formula & functional & remark & result \\
\hline
P42/mnm CrO2(100) on I41md TaP(001) & r2SCAN+rVV10 & the work of separation and contact potential missed their lab checks & work of interfacial separation 2.88 J/m² \\
monoclinic Y$_2$MoO$_6$(100)/normal spinel MgIn$_2$S$_4$(100) stack & r2SCAN+rVV10 & - & work of interfacial separation 0.90 J/m²; interface dipole potential -0.47 eV \\
P-43m Cu3VSe4(100) on P42/nmc HfO2(001) & r2SCAN+rVV10 & - & work of interfacial separation 0.34 J/m² \\
cubic Si(111)/cubic Mg$_2$Ge(111) stack & r2SCAN+rVV10 & - & work of interfacial separation 1.32 J/m²; interface dipole potential 1.73 eV \\
rhombohedral LaSb$_5$O$_{12}$(10-14)/NaCl-type KI(110) stack & r2SCAN+rVV10 & - & work of interfacial separation 0.32 J/m² \\
hexagonal Tb(10-10)/cubic GaAs(100) stack & r2SCAN+rVV10 & this method failed a lab check: work of separation & work of interfacial separation 2.60 J/m² \\
C2/m Ni3Sn4(100) on R-3c Ga2O3(01-12) & r2SCAN+rVV10 & this method failed a lab check: work of separation & work of interfacial separation 1.04 J/m² \\
cubic ZnS(111)A/rhombohedral YOF(0001) stack & r2SCAN+rVV10 & - & work of interfacial separation 0.69 J/m²; shortest film–substrate distance 2.16 Å; interface dipole potential 0.55 eV \\
I41/a BaMoO4(001) on P-43m Cu3NbS4(100) & r2SCAN+rVV10 & - & work of interfacial separation 0.48 J/m²; interface dipole potential -1.45 eV \\
I4/mmm BaO2(110) on P3121 BeF2(10-10) & r2SCAN+rVV10 & - & work of interfacial separation 0.73 J/m²; shortest film–substrate distance 1.58 Å \\
Mo(110) on SiO2(111) (α-cristobalite structure) & r2SCAN+rVV10 & this method failed a lab check: a work of adhesion's change between two substrates & work of separation (WoS) 0.76 J/m²; metal–substrate work of adhesion W$_a$ (not exceeding 2σ_metal) 0.76 J/m²; equilibrium contact angle 141 degrees \\
orthorhombic TlF(100)/cubic C(110) stack & r2SCAN+rVV10 & - & work of interfacial separation 0.30 J/m²; interface dipole potential -0.02 eV \\
cubic C(110)/cubic BP(110) stack & r2SCAN+rVV10 & - & work of interfacial separation 3.14 J/m²; interface dipole potential 0.00 eV \\
R-3m LaSb5O12(10-14) on P-4m2 InGaAs2(100) [zincblende (110)] & r2SCAN+rVV10 & - & work of interfacial separation 0.62 J/m²; interface dipole potential 0.70 eV \\
Tl(0001) on SiO2(111) (α-cristobalite structure) & r2SCAN+rVV10 & this method failed a lab check: a work of adhesion's change between two substrates & work of separation (WoS) 0.20 J/m²; metal–substrate work of adhesion W$_a$ (not exceeding 2σ_metal) 0.20 J/m²; equilibrium contact angle 126 degrees \\
tetragonal HgI$_2$(001)/SiO$_2$(001) [I-42d] stack & r2SCAN+rVV10 & - & work of interfacial separation 0.14 J/m²; shortest film–substrate distance 3.26 Å; interface dipole potential 0.03 eV \\